DFT results

Compound; Case; Theory; Remark; ¹⁷O quadrupole coupling C_Q (eQV_zz/h) [MHz]
amorphous InGaZnO₄ (a-InGaZnO₄); "O atom (bonded to 1 In and 3 Zn; 3.70 Å from the defect) at interstitial H (charge +1; as a hydroxyl; nearest metals Ga at 2.3 Å, Zn at 2.4 Å, Zn at 2.6 Å, In at 2.8 Å and In at 2.8 Å)"; HSE06 on r2SCAN geometries; "such values missed their lab check; a learned potential made the glass; includes a lasting rearrangement of the glass; the sign means little, as η is near 1"; -1.71